compound, symmetry, theory, solar absorptance of a flat surface [%], "T_vis (daylight, 200 nm thick film) [%]", plasmonic FOM (−Re ε/Im ε) at 555 nm, reflectance (555 nm) [%], polarised reflectance contrast ΔR at 555 nm [points]
AlTa₇N₈, Fm3̄m, r²SCAN, 18, 0.00, 1.87, 81, 0